Computed values

We ran HSE on an O atom (bonded to 2 Al at 1.78 to 1.81 Å and 1 In at 2.15 Å; 4.8 Å from the defect's centre; 1.2 Å into the amorphous Al2O3 from the interface) at an In dangling bond (backed by two P and one O) (charge +1; 0.9 Å into the InP from the interface) in a stack of Al2O3/InP(001) stack (In-terminated substrate) (remark: one small model of the interface; includes a wider rearrangement of the stack) and found that its O IAO charge (ground state) is -0.87 e.
When an O atom (bonded to 1 C at 1.30 Å and 1 In at 2.22 Å with an angle of 110°; bonded to the added C; 1.4 Å into the amorphous In3GaZn2O8 from the interface) at C on O's site with added H (charge +7; 0.6 Å into the amorphous In3GaZn2O8 from the interface) in a stack of amorphous Al2O3 on amorphous In3GaZn2O8 is calculated with HSE (remark: one small model of the interface; includes a wider rearrangement of the stack; an unsure alignment; atoms move off their sites), the O IAO charge (ground state) is -0.57 e.
When an O atom (bonded to 3 Hf at 2.04 to 2.11 Å; 3.1 Å from the defect's centre; 2.1 Å into the amorphous HfO2 from the interface) at interstitial H (charge -1; 5.2 Å into the amorphous HfO2 from the interface) in a stack of amorphous HfO2 on an amorphous SiO2 substrate is calculated with HSE (remark: one small model of the interface; includes a wider rearrangement of the stack), the O IAO charge (ground state) is -0.77 e.
When an O atom (bonded to 1 Ga at 1.97 Å and 2 In at 2.10 to 2.11 Å; 2.4 Å from the defect's centre; 1.4 Å into the amorphous InGaZnO4 from the interface) at an O vacancy (charge +2; 2.2 Å into the amorphous InGaZnO4 from the interface) in a stack of amorphous SiO2 on an amorphous InGaZnO4 substrate is calculated with HSE (remark: one small model of the interface; includes a wider rearrangement of the stack; an unsure alignment; the defect has rebonded away from its first site), the O IAO charge (ground state) is -0.84 e.
We ran HSE on an O atom (bonded to 2 Al at 1.73 to 1.75 Å with an angle of 98°; 1.6 Å from the defect's centre; 2.7 Å into the amorphous Al2O3 from the interface) at an O vacancy (charge +2; 1.2 Å into the amorphous Al2O3 from the interface) in a stack of amorphous Al2O3 on an amorphous InGa3Zn2O8 substrate (remark: one small model of the interface; includes a wider rearrangement of the stack; atoms move off their sites) and found that its O IAO charge (ground state) is -0.95 e.
When an O atom (bonded to 3 Al at 1.71 to 1.83 Å; 4.4 Å from the defect's centre; 5.0 Å into the amorphous Al2O3 from the interface at the Ga face (0001) of Al0.25Ga0.75N) at an O vacancy (charge +2; 3.6 Å into the amorphous Al2O3 from the interface at the Ga face (0001) of Al0.25Ga0.75N) in a stack of Al2O3 on Al0.25Ga0.75N(0001) is calculated with HSE (remark: one small model of the interface; the glass has partly ordered; includes a wider rearrangement of the stack), the O IAO charge (ground state) is -0.92 e.
We ran HSE on an added O atom (bonded to 4 Ga at 2.00 to 2.09 Å; 1.3 Å into the GaN from the interface at the Ga face (0001) of GaN) at an N vacancy with added O (charge +1; 1.3 Å into the GaN from the interface at the Ga face (0001) of GaN) in a stack of SiO2/GaN stack with interfaces on the polar GaN faces (remark: one small model of the interface) and found that its O IAO charge (ground state) is -0.71 e.
We ran HSE on an O atom (bonded to 3 Si at 1.75 to 1.87 Å; 1.7 Å from the defect's centre; 4.4 Å into the amorphous SiO2 from the interface) at an O vacancy (charge +2; 5.7 Å into the amorphous SiO2 from the interface) in a stack of orthorhombic-phase (100) Hf0.5Zr0.5O2 on top of a-SiO2 (remark: one small model of the interface; the alloy is an ordered stand-in; includes a wider rearrangement of the stack) and found that its O IAO charge (ground state) is -0.84 e.